Simulation summary

r²SCAN ΔSCF on r²SCAN+rVV10 geometries predicts that a surface O atom (bonded to 2 H and 2 La; donating 2 H bonds to O; 0.2 Å above the adsorbate-free surface's top heavy atom) beside reacted SiH2I2 (split into H2ISi (on O) and I (on La)) on (0001) face of hexagonal-phase La2O3 after hydroxylation, with OH at an areal density of 10.0 nm⁻² (surface coverage 0.83 nm⁻²) (remark: its lab check passed, but had no case like this; one of several forms of this termination; the surface is metastable, as it has a lower form; the substrate's O line converged slowly; other products may be lower) has an O 1s initial-state shift vs. the substrate line of 2.16 eV.

r²SCAN ΔSCF on r²SCAN+rVV10 geometries gives an O atom (in C4MoO4; bonded to C) of reacted Mo(CO)6 (split into C4MoO4 (on Ti), C (on Ti), O (on Ti) and CO (on Ti)) on clean Ti(0001) surface (surface coverage 0.84 nm⁻²) (remark: not checked against measurements; other products may be lower) an initial-state part of the O 1s shift (relative to O bonded to C in gaseous hexacarbonylmolybdenum, after adding the adsorbate-free surface's work function) of -0.79 eV.

r²SCAN ΔSCF on r²SCAN+rVV10 geometries gives an O atom (bonded to C, and to Hf of the surface; accepting an H bond from N) of intact adsorbed HCOOH on aminated (001)-oriented monoclinic HfO2 with surface densities of 3.8 nm⁻² for bridging NH2 and 3.8 nm⁻² for bridging OH (surface coverage 0.95 nm⁻²) (remark: its lab check passed, but had no case like this; the surface is metastable, as it has a lower form; at best metastable, as a reacted form is lower) an O 1s initial-state shift vs. the substrate line of 1.68 eV.

r²SCAN ΔSCF on r²SCAN+rVV10 geometries predicts that an O atom (in C2H6GaO3; bonded to 2 O; accepting an H bond from O) of the adsorbed product of the step O-GaMe2* + O3 → O-GaMe(OOOMe)* (earlier: GaMe3 binds at O-H and loses Me as CH4) on OH-covered β-Ga2O3(010) (terminal hydroxyl density 5.8 nm⁻², bridging hydroxyl density 5.8 nm⁻²) (surface coverage 0.73 nm⁻²) (remark: its lab check passed, but had no case like this; the product may have lower forms) has an O 1s initial-state shift vs. the substrate line of 3.59 eV.

r²SCAN ΔSCF on r²SCAN+rVV10 geometries predicts that an O atom (in HIOSb; bonded to H and Sb; accepting an H bond from O, donating an H bond to O) of the adsorbed product of the step O-SbI2* + H2O → O-SbI(OH)* + HI (earlier: SbI3 binds at O-H and loses I as HI) on α-cristobalite SiO2 (101) with silanol number αOH = 4.9 nm⁻² (single silanols) (surface coverage 0.61 nm⁻²) (remark: not checked against measurements; the product may have lower forms) has an initial-state contribution to the oxygen 1s chemical shift from oxygen with 2 bonded hydrogen neighbours in H2O vapour of 0.81 eV.

r²SCAN ΔSCF predicts that Mg-site Pd in cubic MgO (Fm-3m) (charge +2, atom: O with 1 Pd at 2.03 Å and 5 Mg at 2.14 to 2.25 Å, 2.0 Å from the defect) (remark: such values missed their lab check) has an O 1s initial-state CLS vs. defect-free bulk of 2.23 eV.

PBEsol ΔSCF on HSE06 geometries gives an O atom (bonded to 3 In at 2.04 to 2.30 Å; 3.7 Å from the defect's centre; 4.1 Å into the amorphous In2O3 from the interface) at an O vacancy with 2 N in place of 2 O beside it (charge +3; spin moment 1 μB; 1.0 Å into the amorphous In2O3 from the interface) in a stack of all-amorphous HfO2-on-In2O3 stack (remark: atoms' shifts narrowly missed their lab check; one small model of the interface; includes a wider rearrangement of the stack; an unsure alignment; atoms move off their sites; the defect has rebonded away from its first site) a ΔEB^initial(O 1s) vs. the same atom without the defect of 0.38 eV and a final-state term of ΔEB(O 1s) relative to the same atom in the defect-free model of -0.09 eV.

r²SCAN ΔSCF on r²SCAN+rVV10 geometries predicts that an O atom (bonded to H and O, and to Zr of the surface; donating an H bond to O) of intact adsorbed H2O2 on clean monoclinic ZrO2(-111) surface (surface coverage 0.75 nm⁻²) (remark: not checked against measurements; at best metastable, as a reacted form is lower) has an O 1s CLS, initial-state component, relative to O bonded to H and O in H2O2(g) of 0.32 eV.

PBEsol ΔSCF on HSE06 geometries predicts that an O atom (bonded to 1 Ga at 1.84 Å, 2 Zn at 1.95 to 2.05 Å and 1 In at 2.21 Å; 3.0 Å from the defect's centre; 4.1 Å into the amorphous InGaZn4O7 from the interface) at C on O's site with added H (charge 0; spin moment 1 μB; 1.4 Å into the amorphous InGaZn4O7 from the interface) in a stack of all-amorphous Al2O3-on-InGaZn4O7 stack (remark: atoms' shifts narrowly missed their lab check; one small model of the interface; includes a wider rearrangement of the stack; atoms move off their sites) has a ΔEB^initial(O 1s) vs. the same atom without the defect of 0.75 eV and a final-state term of ΔEB(O 1s) relative to the same atom in the defect-free model of -0.12 eV.